Compound; System; Method; Remark; E_TS relative to the separated reactants [eV]; Activation energy E_a referenced to the adsorbed state [eV]
non-crystalline SiO2 with 4.1 surface OH groups per square nanometer; "reaction O-H* + Hf(NMe2)4 → O-Hf(NMe2)3* + HNMe2 (Hf(NMe2)4 = tetrakis(dimethylamido)hafnium) at a full inhibitor layer of 1,3-dimethylimidazol-2-ylidene (bound by IMe + H* → C5H9N2*; 0.7 per nm²), 1.45 nm² cell"; r2SCAN+rVV10; "not checked against measurements; from a constrained structure, not a true saddle; one patch of a glass that a learned potential made; the slab has a lower form"; -0.86; 0.55